(0001) surface of β-Si3N4 terminated by NH2 (6.0 nm⁻²) and NH (6.0 nm⁻²), etch step (*N)2(*NH)Si(OH) + HCl(g) → (*N)2(*NH)SiCl + H2O(g) (HCl replacing OH), 1.50 nm² slab model | r2SCAN+rVV10 (remark: not checked against measurements; a proton is already shared or passed in the adsorbed state) | ΔE_ads prior to reaction (< 0 when bound) -1.02 eV
H-covered Si(001)-2×1, reaction Si(SiH3)4(g) + H* → Si(SiH3)3* + SiH4(g) (exchange with a surface group; the two bonds swap partners) at a surface Ge atom next to Si, 2.36 nm² cell | HSE06-D3(BJ)//r2SCAN+rVV10 (remark: not checked against measurements) | adsorption energy of the reactant before it reacts (negative values mean binding) -0.78 eV | reaction energy ΔE, separated reactants → separated products -0.94 eV
hydrogen-terminated silicon (110) with one Si-H bond per top-layer atom, etch step (*Si)(*SiH)2Si(CH3) + H2O(g) → (*Si)(*SiH)Si(CH3)(OH) + *SiH2 (H2O breaking the Si-Si chain bond), 1.25 nm² slab model | rev-vdW-DF2//r2SCAN+rVV10 (remark: not checked against measurements) | ΔE_ads prior to reaction (< 0 when bound) -0.17 eV | ΔE_rxn from isolated reactants to product 0.73 eV
α-cristobalite SiO2(101) slab with 4.9 single Si–OH groups per square nanometer of surface, reaction O-SiH2(NHtBu)* + H2O2 → O-SiH(NHtBu)(OH)* + H2O (oxidant's insertion; following O-H* + SiH2(NHtBu)2 → O-SiH2(NHtBu)* + tBuNH2; the grafted Si is bonded to one O of the surface), lateral cell size 1.63 nm² | r2SCAN+rVV10 (remark: not checked against measurements) | ΔE_ads of the pre-reaction complex (negative when bound) -0.76 eV | overall reaction energy ΔE (isolated reactants → isolated products) -4.76 eV | reaction energy from separated reactants to separated products at the most favorable site found -4.97 eV | ΔE_rxn from separated reactants to products still adsorbed on the surface -5.55 eV | desorption energy of the gas-phase product 0.79 eV
H-Ge(100) surface (2×1, 1 H on each dimer atom), etch step (*Ge)2(*GeH)GeBr + HF(g) → (*Ge)2GeBrF + *GeH2 (HF breaking the Ge-Ge dimer bond), 1.28 nm² slab model | r2SCAN+rVV10 (remark: not checked against measurements) | ΔE_ads prior to reaction (< 0 when bound) -0.37 eV | ΔE_rxn from isolated reactants to product -0.39 eV
free sheet of graphene, etch step O2(g) → 2 O (each on 2 C) (O2 breaking its O-O bond), A = 1.30 nm² per surface cell | rev-vdW-DF2//r2SCAN+rVV10 (remark: not checked against measurements) | ΔE_ads before reaction (negative if bound) -0.11 eV | reaction energy referenced to the separated reactants 1.64 eV
fluorinated (0001)-oriented alpha-phase Al2O3, fluorine areal density 10.2×10¹⁴ cm⁻², ligand transfer F* + BCl3 → Cl* + BFCl2, which hands Cl to a top Al atom (originally bonded to 2 O and 2 F), A = 1.37 nm² per surface cell | HSE06-D3(BJ)//r2SCAN+rVV10 (remark: not checked against measurements; the starting site has a lower form) | ΔE_ads before reaction (negative if bound) -0.51 eV | overall reaction energy, separated reactants to separated products -0.46 eV | reaction energy to the adsorbed products, referenced to the separated reactants, excluding desorption -0.75 eV | product desorption energy 0.29 eV